Simulation summary

Within r2SCAN, PbSn3Te3Se (space group Amm2) (remark: doubtful: the cell and its end members may not have kept one structure) is found to have an alloy formation enthalpy from the Cmmm parent compounds PbSn3Te4 and PbSn3Se4 of 4.049 meV atom⁻¹.